{"formula": "Bi2S3", "case": "2D slab, two layers, parallel, S over Bi", "xc": "PBE+D3", "ionization potential [eV]": 6.29}
{"formula": "WSe2", "case": "sheet, two layers, turned 180°, Se over a hollow", "xc": "DFT-r2SCAN", "ionization potential [eV]": 5.27}